Calculated properties

Q: What does HSE06 give for ordered Mg0.5Zn0.5Te (No. 33)?
A: The formation energy per atom is -0.82 eV/atom.

Q: What does MACE-MPA-0 (machine-learned potential) give for Ti4AlSb (C2/m)?
A: The GH is 56.13 GPa, the VRH Young's modulus is 145.9 GPa, the νH is 0.299, the longitudinal acoustic velocity (polycrystalline average) is 6.029 km/s, the vt (polycrystal) is 3.225 km/s and the Debye temperature derived from elastic moduli is 413.5 K.

Task: estimate the PBEsol result for a chromium atom occupying a cobalt lattice site (CrCo) in C15 Co2Ti (6.25% Cr).
Answer: D(E) averaged from about 0.4 eV below to about 0.4 eV above EF 1.355 states/eV per atom

Q: What does PET-OMat-S+D3(BJ) (machine-learned potential) give for MoS7Se3W4 (No. 8)?
A: The minimum optical phonon frequency ω_min at the Γ point (imaginary modes negative) is 54.98 cm-1.

Task: estimate the HSE06 result for a selenium atom occupying a germanium lattice site (SeGe) in stannite Cu2GeHgS4 (No. 121) (1 in 5).
Answer: computed largest spacing between adjacent energy levels near the Fermi level 1.303 eV and computed occupied-unoccupied gap 1.303 eV
Measurements on undoped Cu2GeHgS4 (high-temperature orthorhombic, Pmn21) find a band gap of 1.6 eV.

Q: What does r2SCAN give for K2ScTe8Y (No. 89)?
A: The volume is 33.5 Å^3/atom.

Q: What does rev-vdW-DF2 give for Hf2TiGe2 (C2/m)?
A: The D(E) averaged from about 0.4 eV below to about 0.4 eV above EF is 0.691 states/eV per atom.

Task: estimate the PET-OMat-S (machine-learned potential) result for Ga4BP5 (R3m).
Answer: GH 53.61 GPa, VRH Young's modulus 132.7 GPa, elastic stiffness constant C11 155.6 GPa, elastic stiffness constant C12 48.98 GPa, elastic stiffness constant C13 39.78 GPa and elastic stiffness constant C33 193.8 GPa